Calculated properties

tetragonal Fe2 Ta3 [I4/mmm, No. 139]
functional: DFT-HSE06
magnetic moment per atom: 0.69 μ_B/atom

MgMnMo2O8 [P-1], 2 + 2 superlattice
functional: LDA+U
remark: not the ground state
magnetic moment per atom: 0.42 μ_B/atom

monoclinic Cr2 Se4 Ti1 [C2/m, No. 12]
functional: DFT-HSE06
magnetic moment per atom: 1.14 μ_B/atom

GdGa2 [P6/mmm]
functional: DFT-r2SCAN
magnetic moment per atom: 2.42 μ_B/atom